First-principles data

Pt3RhAl4 (Im-3m, #229) / DFT-PBEsol / D(E) averaged from about 0.4 eV below to about 0.4 eV above EF: 0.452 states/eV per atom / maximum phonon frequency at Γ (simulation cell): 299.7 cm⁻¹